Calculated properties

r²SCAN+D3(BJ) predicts that brownmillerite barium indium oxide (remark: doubtful) has a hole mass (harmonic mean over directions) of 0.719 m_e.
BLYP+D3 predicts that C10H12O8 (P-1) (at 6 GPa) has a hole mass (harmonic mean over directions) of 3.349 m_e.
PBEsol gives KVCl$_{6}$ (F-43m, No. 216) (uniaxially strained by -2% along [111]) (remark: doubtful) a hole mass (harmonic mean over directions) of 1.485 m_e.
BLYP gives BaCaCdAs$_{2}$ (Cmc2$_{1}$, No. 36) a hole mass (harmonic mean over directions) of 0.225 m_e.